DFT results

transition state of the gas-phase protolysis TaHCp2(OH)2 + H2O → TaCp2(OH)3 + H2, singlet PES
functional: ωB97X-D3(BJ)
d(H–H) of the forming bond: 0.97 Å
Mayer bond order for the newly forming hydrogen–hydrogen bond: 0.47

aqueous cleavage of the Si-H bond of SiH(NH2)2-H (a cluster model of hydrogen-rich nitride or polysilazane) by water, associative route in pure H₂O, 3 explicit waters in addition to the reactants
functional: PBE0-D3(BJ)/SMD//B3LYP-D4
remark: this method missed its lab check
Gibbs energy of the fourth transition state relative to the separated reactants (Si-O forms and 2 H transfers, 25 °C): 36.4 kJ/mol
Gibbs free energy change from the separated reactants to the fourth intermediate (an adduct) at 25 °C: -30.5 kJ mol⁻¹
Gibbs energy change from the separated reactants to the fifth transition state (Si–H bond rupture) at 25 °C: 27.0 kJ mol⁻¹
Gibbs energy of the fifth intermediate relative to the separated reactants (with the bond broken and a new group on the center, 25 °C): -5.4 kJ/mol
ΔG(TS6) vs. separated reactants, H transfer, T = 25 °C: -2.7 kJ mol⁻¹
G$_{rel}$ of the product complex (25 °C, reference: infinitely separated reactants): -94.1 kJ mol⁻¹

aminated monoclinic HfO2(001), with 3.8 bridging NH2 and 3.8 bridging OH per nm², reaction N-H* + AlMe3 → N-AlMe2* + CH4 (first ligand exchange), 1.06 nm² supercell
functional: transition-state theory on rev-vdW-DF2//r2SCAN+rVV10
remark: r2SCAN+rVV10 missed its lab check on barriers
log10 reaction rate (s⁻¹ per free site, from the gas, 1 Torr, 300 °C): 3.0
log10 reaction rate (s⁻¹ per free site, from the gas, 1 Torr, 400 °C): 2.5
log10 of the rate constant (s⁻¹) for reaction from the adsorbed state at 100 °C: 1.0
log10 of the rate constant (s⁻¹) for reaction from the adsorbed state at 200 °C: 3.5
log10 of the rate constant (s⁻¹) for reaction from the adsorbed state at 300 °C: 5.2
log10 of the rate constant (s⁻¹) for reaction from the adsorbed state at 400 °C: 6.3

interstitial hydrogen in amorphous indium tungsten zinc oxide (In:W:Zn = 3:1:2)
functional: r2SCAN
remark: a learned potential made the glass; not checked against measurements; leaves out levels buried in the valence band
σ over sites of the occupied KS defect-level energy (q = -1, OH beside two trapped electrons): 0.30 eV

a-Al$_{2}$O$_{3}$ (7.2 OH/nm²), Zr atom (bonded to 3 N and 5 C) of intact adsorbed ZrCp(NMe2)3, areal coverage of 0.45 per square nanometer
functional: r2SCAN ΔSCF on r2SCAN+rVV10 geometries
remark: its lab check passed, but had no case like this; one small patch, and a learned potential made the glass; the surface is metastable, as it has a lower form; its calibration, in a metal, may not carry over; at best metastable, as a reacted form is lower; a bond of the surface opens; less sure for a transition metal in a compound
Zr 3d5/2 BE (vs. E$_{vac}$ of the adsorbate-free surface, one-point calibration to experiment): 186.37 eV

MgCl2(10-14), ligand transfer Cl* + SiI(CH3)3 → I* + SiCl(CH3)3, which hands I to a top Mg atom (originally bonded to 5 Cl), 1.56 nm² cell
functional: ωB97M-V//r2SCAN+rVV10
remark: r2SCAN+rVV10 missed its lab check on barriers; includes a rearrangement after desorption
overall barrier including desorption (largest rise from any state to a later one): 1.18 eV

a-InGaZnO (In:Ga:Zn = 1:3:2), O atom (neighbours Ga at 1.86 Å (which has 3 O), In at 2.08 Å (4 O), In at 2.15 Å (5 O); 2.6 Å from the defect) at an O vacancy holding one H (charge 0; as H on metal; the missing O was bonded to 1 In and 2 Ga; nearest metals Ga at 1.7 Å, In at 2.2 Å, Ga at 2.8 Å, Ga at 2.8 Å and Ga at 3.3 Å)
functional: r2SCAN
remark: not checked against measurements; a learned potential made the glass; this form is never the stable one in HSE06
¹⁷O Fermi contact term: -51.4 MHz
principal ¹⁷O hyperfine coupling constant of smallest magnitude: -38.2 MHz
¹⁷O hyperfine principal value (intermediate in magnitude): -38.5 MHz
oxygen-17 principal hyperfine parameter A of largest magnitude: -77.5 MHz

rhombohedral dibismuth triselenide, Bi-site Sn
functional: HSE06
remark: spin-orbit coupling matters here, and is left out; this method missed its lab check
(+/-) thermodynamic transition level above the valence band edge: 0.53 eV
(+/-) thermodynamic transition level below the conduction band edge: 0.31 eV

InP [F-43m], Cu on In's site at the In core of the 90° Shockley partial, Burgers vector 1/6⟨112⟩, line along ⟨110⟩, glide plane (111), core structure: glide set, with the double-period reconstruction, one defect per 16.7 Å of line
functional: dielectric-dependent r2SCAN hybrid on r2SCAN geometries
remark: the same calculation in r2SCAN missed its lab check in Si
dislocation binding energy (positive = attractive), E$_{F}$ at 64% of the gap above the VBM, charge 0 at the core and -2 in the bulk: 1.14 eV

clean NiAl(110) surface, ordered monolayer of the carboxylic acid C11H5F17O2 (R-COOH → RCOO* + ½ H2, R = 1H,1H,2H,2H-perfluorodecyl), 1-molecule cell, 2.89 molecules/nm²
functional: optB88-vdW on rev-vdW-DF2 geometries
remark: this kind of calculation missed its lab check; such changes were mostly too negative; noisy by about 0.05 eV
work function shift ΔΦ on coating: 0.17 eV

V_Si + 4 H near the Si$_{3}$N$_{4}$/Si(001) interface, 1.2 Å deep in Si, measured from interface 1
functional: HSE06
remark: one site in one model
net magnetic moment (spin only) in charge state 0: 0.00 μ_B

amorphous In-Ga mixed oxide with a molar In-to-Ga ratio of 3:1, Ga atom (neighbours O at 1.87, 1.87, 1.94, 1.99 and 2.07 Å; nearest metal In at 3.20 Å), quenched structure 5, no defects
functional: HSE06 ΔSCF on r2SCAN geometries
remark: not checked against measurements; a learned potential made the glass
Ga 2p chemical shift in binding energy, referenced to the average of all Ga sites in the defect-free film: 0.22 eV

Zn segregated at the fcc Ir Σ5 (310)[001] symmetric tilt GB, solute in place of Ir, solute density per area 1.07 nm⁻²
functional: r2SCAN + Landauer transport
remark: this method missed its lab check on pure metals' clean boundaries; may not be converged
change in specific resistance relative to the clean grain boundary: 0.001 fΩ m²
resistance–area product (RA): 0.790 fΩ m²
mean electron reflection probability: 61.8 %
Landauer conductance per unit cross-sectional area: 0.7819 ×10¹⁵ S/m²

TiN(111), with a full layer of NH in the places of the next N, surface Ti atom (bonded to 3 N, and to 2 F of the adsorbate; 1.0 Å above the adsorbate-free surface's top heavy atom) beside reacted F2 (split into 2 × F (on Ti)), coverage 1.08 per nm²
functional: r2SCAN ΔSCF on r2SCAN+rVV10 geometries
remark: its lab check passed, but had no case like this; an idealized termination; other products may be lower
Ti 2p3/2 relative binding energy (substrate line set to zero): 1.56 eV
Ti 2p3/2 core-level shift excluding final-state screening, relative to the same line of the substrate: 0.90 eV
final-state component of the Ti 2p3/2 CLS (referenced to the substrate line): 0.66 eV

aqueous Ge–Ge hydrolysis of the germanium model cluster Ge(GeH$_{3}$)(OH)F–GeH$_{3}$, associative route in pure H₂O, 3 explicit waters in addition to the reactants
functional: ωB97M-V/SMD//B3LYP-D4
remark: this method missed its lab check
electronic energy of the post-reaction complex with respect to the separated reactants: -30.2 kJ mol⁻¹

H adatom on Pt(100)
functional: transition-state theory on RPBE with r2SCAN+rVV10's prefactor
remark: the same calculation in r2SCAN+rVV10 missed its lab check on barriers
surface-diffusion hop rate per path, lowest-barrier direction, 25 °C: 1.7e+10 s⁻¹
surface-diffusion hop rate per path, lowest-barrier direction, 100 °C: 7.5e+10 s⁻¹
surface-diffusion hop rate per path, lowest-barrier direction, 250 °C: 4.3e+11 s⁻¹
surface-diffusion hop rate per path, lowest-barrier direction, 400 °C: 1.1e+12 s⁻¹